Computed values

| Formula | Symmetry | Case | Functional | Result |
|---|---|---|---|---|
| Ga2Al2PAs3 | No. 38 | - | GLLB-SC | calculated energy band gap 1.88 eV |
| HfSeTe | No. 8 | sheet, 2 layers | r2SCAN+rVV10 | WF 4.91 eV |
| TiMo | No. 65 | - | PBEsol | V/N 15.4 A^3/atom |
| (101)-oriented θ-Al2Cu surface | No. 140 | 9.5 Å film | PET-OMAD-S (machine-learned potential) | surface energy γ 1.23 J m⁻² |